First-principles data

[optB86b-vdW] bilayer of GaSe-type GaInSe2 (Se-Ga-In-Se from the bottom) on ZrSe2 in AbC AccA stacking, stacking written from the bottom layer up, anion sites capitalized, lattice mismatch fully accommodated by strain (remark: not checked against measurements; sensitive to the choice of valence shells): interlayer spacing between the facing atomic planes = 3.094 Å
[DFT-LDA] monolayer HfSSe on monolayer HfS2, S-Hf-Se from the bottom, in AbC AbC stacking, stacking written from the bottom layer up, anion sites capitalized, lattice mismatch fully accommodated by strain (remark: not checked against measurements): interlayer spacing between the facing atomic planes = 2.799 Å, electrostatic potential step (vacuum above minus below) = -25.5 mV, interlayer shear mode of rigid layers = 17.2 cm-1, interlayer breathing mode of rigid layers = 34.3 cm-1